First-principles data

Mg2ZnSTe2 [Imm2] was studied in WC, where its calculated smallest direct gap equals 1.482 eV.
ordered Cd$_{0.75}$Hg$_{0.25}$S$_{0.25}$Te$_{0.75}$ [#160] was studied in hybrid DFT (HSE06), where its calculated smallest direct gap equals 0.614 eV.